Computed values

rock salt HfN by PW91 => density of states within about 0.4 eV of the Fermi level 0.301 states/eV per atom
SnFe6LiGe3 (R3m, No. 160), -0.8% biaxial strain in the (0001) plane by DFT (PBE) => density of states within about 0.4 eV of the Fermi level 0.759 states/eV per atom, spin polarisation near the Fermi level -35.49 %, largest spin moment on one atom 2.105 μB, energy relative to the unstrained cell 1.453 meV/atom, mean in-plane stress, positive in tension -2.104 GPa
CrN (I4/mmm, No. 139), +2.4% biaxial strain in the (001) plane, other dimensions held by DFT-LDA (remark: doubtful: the average over energy may be far from the value at the Fermi level itself, and can even change the other way) => density of states within about 0.4 eV of the Fermi level 0.778 states/eV per atom
PbSi5Ge6 (P3m1, No. 156), -1% uniaxial strain along [0001] by AM05 => density of states within about 0.4 eV of the Fermi level 0.107 states/eV per atom, energy relative to the unstrained cell 0.901 meV/atom, uniaxial stress, positive in tension -1.141 GPa
Ni6Pt (R-3m, No. 166), no spin by DFT (PBE) (remark: doubtful) => density of states within about 0.4 eV of the Fermi level 2.107 states/eV per atom
Mn2LiTe4 (Fd-3m, No. 227), no spin by DFT (PBE) (remark: doubtful) => density of states within about 0.4 eV of the Fermi level 1.697 states/eV per atom, energy relative to the ferromagnetic start 1118 meV per Mn atom
Ni6ZrSi6 (P6/mmm, No. 191), +1.5% uniaxial strain along [0001] by DFT (r2SCAN) => density of states within about 0.4 eV of the Fermi level 0.557 states/eV per atom, energy relative to the unstrained cell 3.414 meV/atom, uniaxial stress, positive in tension 5.889 GPa
NiCo4Si10 (C2/m, No. 12) by DFT-LDA => density of states within about 0.4 eV of the Fermi level 0.292 states/eV per atom
Li5GeP3 (C2/c, No. 15) by DFT-LDA => density of states within about 0.4 eV of the Fermi level 0.214 states/eV per atom
Cr3Te4 (C2/m, No. 12), no spin by DFT (PBEsol) => density of states within about 0.4 eV of the Fermi level 1.044 states/eV per atom, energy relative to the ferromagnetic start 336.1 meV per Cr atom
Mo2TiWTe8 (Pmm2, No. 25), +0.75% uniaxial strain along [100] by optB88-vdW => density of states within about 0.4 eV of the Fermi level 0.422 states/eV per atom
GeSi2Sb4 (P2_1/m, No. 11) by DFT (PBE) => density of states within about 0.4 eV of the Fermi level 0.344 states/eV per atom
TaCrN2 (P3m1), spins ferromagnetic by WC => density of states within about 0.4 eV of the Fermi level 0.502 states/eV per atom, spin polarisation near the Fermi level -3.61 %, largest spin moment on one atom 1.709 μB
Cu3Ba2ScO7 (Pmmm, No. 47) by DFT (r2SCAN) (remark: doubtful) => density of states within about 0.4 eV of the Fermi level 0.219 states/eV per atom
Pt3ZrS4Se4 (P3m1, No. 156) by PBE+D3(BJ) => density of states within about 0.4 eV of the Fermi level 0.165 states/eV per atom
Nb2HfN3 (P4/mmm, No. 123), at 6 GPa by WC => density of states within about 0.4 eV of the Fermi level 0.438 states/eV per atom
ReMoW2Te8 (Pm, No. 6) by DFT-LDA => density of states within about 0.4 eV of the Fermi level 0.400 states/eV per atom
Al2CuTi3 (P2/m, No. 10) by DFT (PBE) => density of states within about 0.4 eV of the Fermi level 0.950 states/eV per atom
Ta4Ti4CN7 (Amm2, No. 38) by BLYP => density of states within about 0.4 eV of the Fermi level 0.418 states/eV per atom
HfGeNb2O8 (Pmm2, No. 25) by rVV10 => density of states within about 0.4 eV of the Fermi level 0.394 states/eV per atom
WMoN2 (P-6m2), +2.4% biaxial strain in the (0001) plane by LDA+SOC => density of states within about 0.4 eV of the Fermi level 0.461 states/eV per atom
W3NbS8 (Imm2, No. 44), -3% biaxial strain in the (010) plane, other dimensions held by GFN1-xTB (tight binding) => density of states within about 0.4 eV of the Fermi level 0.365 states/eV per atom, energy relative to the unstrained cell 21.56 meV/atom, mean in-plane stress, positive in tension -7.360 GPa
GaMn3N (Pm-3m, No. 221), no spin by DFT-LDA => density of states within about 0.4 eV of the Fermi level 1.347 states/eV per atom, energy relative to the ferromagnetic start 64.59 meV per Mn atom
Pt2NiAg2Cu7 (Pmm2), -1% biaxial strain in the (001) plane by DFT-LDA => density of states within about 0.4 eV of the Fermi level 0.459 states/eV per atom, energy relative to the unstrained cell 1.490 meV/atom, mean in-plane stress, positive in tension -1.824 GPa